| Compound | System | Functional | Remark | Reaction energy with products at infinite separation [eV] | Energy of reaction to the separated products, best of the sites examined [eV] | Energy change of reaction up to the adsorbed products [eV] | Desorption energy E$_{des}$ (gaseous product) [eV] |
|---|---|---|---|---|---|---|---|
| amorphous SiO2 with 4.1 OH per nm² | reaction O-H* + O-PCl2* → (O)2PCl* + HCl (later ligand exchange; following O-H* + PCl3 → O-PCl2* + HCl; the grafted P is bonded to one O of the surface), 1.45 nm² cell | RPBE//r2SCAN+rVV10 | not checked against measurements; one patch of a glass that a learned potential made | -0.12 | 0.09 | -0.18 | 0.06 |